1. ScZrRuGa (P4mm): r2SCAN meta-GGA unscreened plasma energy of the conduction electrons 2.55 eV, smallest principal value of unscreened ħω_p 2.13 eV, lowest-energy plasmon 14.09 eV, solar absorptance α_s (opaque) 43 %, visible light transmission (VLT) through a 10 nm film 16 %, width of the energy range where the principal components of Re ε differ in sign 0.00 eV